First-principles data

[SevenNet-l3i5 (machine-learned potential)] Al2 Hf6 Pt1 (space group P6̄2m), +1.6% uniaxial strain along [1-100], other dimensions held: strain energy = 2.599 meV atom⁻¹, applied uniaxial stress (σ > 0 for tension) = 2.525 GPa
[DFT (LDA)] Mg2 S3 Sc2 Te2 (space group P3̄m1): effective mass of electrons = 1.57 mₑ